DFT results

r²SCAN gives Au$_{8}$Bi$_{7}$YO$_{24}$ in Pm a net magnetic moment of 0.00 μB per atom. r²SCAN predicts that Ru$_{2}$Re$_{3}$WB$_{9}$ in P6$_{3}$mc has a net magnetic moment of 0.00 μB per atom. HSE predicts that SnTiO$_{4}$ in P$\bar{4}$2$_{1}$m has a net magnetic moment of 0.00 μB per atom. r2SCAN+U gives WNpO$_{6}$ in I4/m a net magnetic moment of 0.00 μB per atom. r²SCAN predicts that Al$_{9}$Sc$_{2}$Y in P6$_{3}$/mmc has a net magnetic moment of 0.00 μB per atom. r2SCAN+U predicts that TiLaSbO$_{6}$ in P6$_{3}$22 has a net magnetic moment of 0.00 μB per atom. r²SCAN gives In$_{2}$Zn$_{2}$Pd$_{5}$ in P4/mmm a net magnetic moment of 0.00 μB per atom. r²SCAN gives ZrRhAs in F-43m a net magnetic moment of 0.00 μB per atom. r2SCAN+rVV10 predicts that Ag2Ti2VO6(PO4) in C2 has a net magnetic moment of 0.00 μB per atom. r²SCAN predicts that ZnCdTeSe in R3m has a net magnetic moment of 0.00 μB per atom. r²SCAN predicts that hexagonal TaB$_{2}$ has a net magnetic moment of 0.00 μB per atom. HSE gives Pb4Zr3TiO12 in R3m a net magnetic moment of 0.00 μB per atom. r²SCAN predicts that InAu$_{2}$TlTe$_{4}$ in I222 has a net magnetic moment of 0.00 μB per atom. r²SCAN predicts that PtNiFe$_{2}$ in P4/mmm has a net magnetic moment of 1.78 μB per atom. r2SCAN+rVV10 gives Al$_{3}$ScC$_{3}$ in P6$_{3}$/mmc a net magnetic moment of 0.00 μB per atom. r²SCAN predicts that Y$_{2}$O$_{2}$Te in P$\bar{3}$m1 has a net magnetic moment of 0.00 μB per atom. r2SCAN+rVV10 predicts that CdPrCsS$_{3}$ in Cmcm (remark: 4f moments left out) has a net magnetic moment of 0.00 μB per atom. r²SCAN predicts that Sc2ZnB6 in Cmmm has a net magnetic moment of 0.00 μB per atom. r2SCAN+rVV10 predicts that Mg$_{6}$Li$_{8}$Rb$_{5}$H$_{8}$F$_{17}$ in Cmmm has a net magnetic moment of 0.00 μB per atom. r2SCANh gives PbTi3O7 in P21/m a net magnetic moment of 0.00 μB per atom. r²SCAN predicts that ZrFe4Zn in F-43m has a net magnetic moment of 1.39 μB per atom. r²SCAN gives Ca$_{3}$P$_{2}$F$_{4}$ in C222$_{1}$ a net magnetic moment of 0.00 μB per atom. r²SCAN predicts that Ta$_{8}$O in I4/mmm has a net magnetic moment of 0.00 μB per atom. r²SCAN predicts that Zr$_{2}$B$_{2}$C in R$\bar{3}$m has a net magnetic moment of 0.00 μB per atom.